Calculated properties

1. 4-atom zinc cluster on the bare (0001) face of β-Si$_3$N$_4$, lowest-energy geometry found, no chemical reaction with the support: rev-vdW-DF2 (remark: the same calculation in r2SCAN+rVV10 missed its lab check; the intact adatom is only metastable; the surface is metastable, as it has a lower form) binding energy per atom against isolated adatoms (positive if bound) 0.14 eV, energy to detach one atom as an isolated adatom -0.58 eV
2. tetragonal (P42/nmc) ZrO$_2$ co-doped with 6.25 at.% Al and 3.12 at.% W (cation basis), σ = 0, single SQS configuration, Zr$_{29}$Al$_2$WO$_{64}$: LDA (remark: the same calculation in r2SCAN+rVV10 missed its lab check; the tetragonal cell is distorted, and is tetragonal only on average) energy relative to the polar Pca21 phase -13.9 meV per formula unit
3. gaseous FeI(CO)2, name: dicarbonyliodoiron: G0W0@ωB97X-D3(BJ)//ωB97X-D3(BJ) (remark: not checked against measurements) binding energy of occupied level 19 (counted from the highest, with levels of like energy grouped) 36.1 eV
4. hydrogen loss from adsorbed SiH$_3$Cl (SiH$_3$Cl* → SiH$_2$Cl* + H*) on the Si-terminated C54-TiSi$_2$(111) slab carrying 3.7 preadsorbed N(CH$_3$)$_2$/nm², periodic surface cell of 1.36 square nanometres: harmonic transition-state theory on RPBE//rev-vdW-DF2 (remark: any barrier to entering the layer is left out; no saddle, as the path falls straight to the products) log10 of the reaction probability per collision from the gas (300 °C, if the layer doesn't block it) -13.0
5. uncovered GaAs(110), band of the antisymmetric C-H stretch of CH3 bonded to N (the lower in wavenumber of 2 such; 2 modes per cell) at the reacting site after the step SiMe3(NMe2) → SiMe3* + NMe2*, slab model with a cell area of 1.4 nm²: rev-vdW-DF2 (remark: not checked against measurements; the product may have lower forms) infrared intensity (per cell, field normal to the surface) 69 km/mol
6. otherwise H-covered cubic SiC(001)-2×1 (3C polytype), reaction NH2* → NH* + H* (decomposition of an adsorbed fragment; the group's H moves to a surface Si atom that is bonded to its site) at the two atoms of one dimer (Si-NH2 and bare Si), 1.52 nm² simulation cell: RPBE//r2SCAN+rVV10 (remark: not checked against measurements; other bonds change too; the reference surface relaxed to a lower form) reaction energy 1.86 eV
7. aluminum nitride (AlN), O$_{N}$-S$_{N}$, most favourable atomic arrangement for each defect charge: HSE06 (remark: not checked against measurements) lowest principal value of the elastic dipole (positive if it expands the crystal) (charge 0) 16.9 eV, middle principal value of the elastic dipole (positive if it expands the crystal) (charge 0) 19.4 eV, highest principal value of the elastic dipole (positive if it expands the crystal) (charge 0) 30.4 eV
8. α-cristobalite SiO$_2$(101) surface with 4.9 single silanol groups/nm², reaction Zn-O-H* + SiH(NMe2)3 → Zn-O-SiH(NMe2)2* + HNMe2 (next cycle's ligand exchange; following O-H* + ZnMe2 → O-ZnMe* + CH4 and then O-ZnMe* + H2O → O-Zn(OH)* + CH4; the grafted Zn is bonded to one O and one OH of the surface), computational cell spanning 1.63 nm^2: r2SCAN+rVV10 (remark: the reference surface relaxed to a lower form) highest occupied level of the slab (before the step, relative to vacuum) -7.33 eV, lowest unoccupied level of the slab (before the step, relative to vacuum) -1.65 eV, change in the cell's outward dipole (at the transition state, from the surface before the step) 0.69 e Å
9. gallium nitride (GaN), Al$_{Ga}$-N$_{i}$, charge +3, atom: Ga with 4 N at 1.87 to 2.34 Å, 2.8 Å from the defect: HSE06 ΔSCF on r2SCAN geometries (remark: such values missed their lab check, which had only other elements) core-level Ga 2p binding-energy shift (relative to the perfect crystal) 1.98 eV
10. the reaction COH* → OH* + C* on Ir(100): optB88-vdW//rev-vdW-DF2 (remark: not checked against measurements) reaction energy (each species adsorbed separately) -0.18 eV
11. otherwise H-terminated Si(001)-(2×1), reaction SiF4(g) → SiF3* + F* (dissociative adsorption) at neighbouring atoms of two dimers in one row (bare Si and bare Si), 2.36 nm² simulation cell: HSE06-D3(BJ)//r2SCAN+rVV10 (remark: r2SCAN+rVV10 missed its lab check on barriers) activation barrier (from the adsorbed state) 0.48 eV, transition-state energy (relative to the separated reactants) 0.19 eV, reverse barrier 2.34 eV, overall barrier (largest rise from any state to a later one) 0.48 eV
12. Pb adatom on free-standing 1H-MoSe$_2$ monolayer with a MoSe_3 vacancy cut from the upper face, one Mo removed with three of its Se neighbours, landing site for approach from below: r2SCAN+rVV10 (remark: this method missed its lab check) height above the sheet's mid-plane -2.51 Å
13. slab model of the orthorhombic Pca21 ZrO$_2$ (111) surface (free-standing, 5 cation layers), polar c direction, ε$_∥$ = -1.5% (biaxial), each 44 Å² cell carrying 1 extra OH⁻ on its positive surface and 1 extra H⁺ on its negative surface: r2SCAN on r2SCAN+rVV10 geometries (remark: not checked against measurements; the bare film is only metastable) energy change from the bare film (per pair of charges put on the faces, taking up H2O, negative if favorable) -2.324 eV
14. *N$_2$H$_4$ → *NH$_2$NH + *H over Rh(100): harmonic transition-state theory on RPBE//rev-vdW-DF2 log10 of the forward rate constant in s⁻¹ (200 °C) 5.8, log10 of the forward rate constant in s⁻¹ (300 °C) 7.1, log10 of the forward rate constant in s⁻¹ (400 °C) 8.0, log10 of the backward rate constant in s⁻¹ (300 °C, per site at unit coverages) 4.0, log10 of the reaction probability per collision from the gas (300 °C) -4.0
15. Br loss from NbBr$_5$* to give NbBr$_4$* and Br* on the Si-terminated (10$\bar{1}$2) facet of NbSi$_2$ already carrying 16.9 Nb adatoms per nm², periodic surface cell of 1.53 square nanometres: harmonic transition-state theory on optB88-vdW//rev-vdW-DF2 (remark: the same calculation in rev-vdW-DF2 missed its lab check on clean surfaces' barriers; the surface itself rearranges; a bond is so stretched that an adsorbate may be little more than its pieces; the layer rearranges into a lower form than its reference; an adsorbed state may be short-lived; it may split as it lands; counts from the reactant's rearranged layer; the layer is metastable; only an estimate, as no saddle converged; may be too fast, as any rise to the separated fragments isn't counted) log10 of the forward rate constant in s⁻¹ (200 °C) 12.1, log10 of the forward rate constant in s⁻¹ (300 °C) 12.1, log10 of the forward rate constant in s⁻¹ (400 °C) 12.2
16. amorphous indium gallium oxide with an atomic In:Ga ratio of 1:5, O atom (bonded to 3 In and 1 Ga; 3.07 Å from the defect) at an O vacancy holding two H (charge 0; as two H on metals; the missing O was bonded to 3 Ga; nearest metals Ga at 2.0 Å, Ga at 2.1 Å, Ga at 2.5 Å, Ga at 3.4 Å and In at 3.5 Å): LAK on r2SCAN geometries (remark: such values missed their lab check; a learned potential made the glass) quadrupole coupling C_Q of ¹⁷O -2.66 MHz
17. c-boron nitride, V$_{B}$-H$_{i}$, charge -1, spin 1/2, about Cs symmetry, nucleus: H with 1 N at 1.04 Å, part of the defect, 2.09 Å from the atom with the most spin: DD-PBE0 on HSE06 geometries isotropic ¹H hyperfine coupling a 1.54 MHz, axial ¹H hyperfine coupling b (A∥ = a + 2b) 6.33 MHz, net spin on the atom (in its Voronoi cell) 0.014 electrons
18. wurtzite ZnO (P63mc), Br migration by the interstitial mechanism, path: the lowest for long-range travel, charge -1: GGA-PBEsol (remark: a rival form or path lies close; not checked against measurements) lowest principal value of the saddle's elastic dipole less the ground state's orientation average (positive if it expands the crystal) -9.3 eV, middle principal value of the saddle's elastic dipole less the ground state's orientation average (positive if it expands the crystal) -5.2 eV, highest principal value of the saddle's elastic dipole less the ground state's orientation average (positive if it expands the crystal) -1.2 eV
19. bare Ru(0001), band of the umbrella of CH3 bonded to N (mixed with the antisymmetric deformation of CH3 bonded to N; 7 modes per cell) at the reacting site after the step Hf(NMe2)4 → Hf(NMe2)3* + NMe2*, 1.0 nm² cell: GGA-PBEsol (remark: not checked against measurements; the product may have lower forms) infrared intensity (per cell, field normal to the surface) 2.5 km/mol
20. otherwise H-terminated Si(001)-(2×1), reaction Ge2H5* → GeH* + GeH4(g) (elimination from an adsorbed fragment; the group's GeH3 leaves with one of its own H atoms) at the two atoms of one dimer (Ge-Ge2H5 and Ge-H), 2.36 nm² simulation cell: transition-state theory on HSE06-D3(BJ)//r2SCAN+rVV10 (remark: not checked against measurements; the products lie above the transition state) log10 of the rate constant of crossing the barrier in s⁻¹ (from the start of the path, 400 °C) 1.8, log10 of the rate constant of crossing the barrier in s⁻¹ (from the start of the path, 600 °C) 4.4, log10 of the rate constant of crossing the barrier in s⁻¹ (from the start of the path, 800 °C) 6.0, log10 of the rate constant of crossing the barrier in s⁻¹ (from the start of the path, 1000 °C) 7.1
21. (110) MgF$_2$ surface, reaction Mg(NH2)2* → Mg vacancy + Mg(NH2)2(g) at a top Mg atom (originally bonded to 5 F), in-plane supercell area: 1.58 nm2: HSE06-D3(BJ)//r2SCAN+rVV10 (remark: not checked against measurements; a state may be metastable) desorption energy of the etch product 5.02 eV
22. the aqueous cleavage of the Si-O bond of SiH2(SiH3)-OH (a cluster model of silicon) by water (helped by H3PO4), 3 further explicit waters, etchant at 1 mol/L, associative path: ωB97M-V/C-PCM//B3LYP-D4 (remark: this method missed its lab check; in ωB97M-V/SMD it lies below a neighboring minimum, so is no barrier from that side) Gibbs energy of the first transition state relative to the separated reactants (Si-O forms and H transfer, 25 °C) 57.5 kJ/mol
23. amorphous In-Ga-Zn oxide (In:Ga:Zn = 3:1:2), O atom (bonded to 2 In, 1 Ga and 1 Zn; 3.99 Å from the defect) at interstitial H (charge +1; as a hydroxyl; nearest metals Zn at 2.4 Å, In at 2.5 Å, Zn at 2.7 Å, In at 2.8 Å and Ga at 2.8 Å): HSE06 on r2SCAN geometries (remark: such values missed their lab check; a learned potential made the glass; the sign means little, as η is near 1) quadrupole coupling C_Q of ¹⁷O -2.28 MHz
24. diamond (carbon), Ti$_{C}$, total magnetic moment 1 μB for q = +1 and 0 μB for q = 0: HSE06 (remark: such energies were too low in their lab check) vertical emission energy if radiative (electron capture at charge +1) 4.98 eV, vertical photoionization energy (hole release from charge +1) 0.31 eV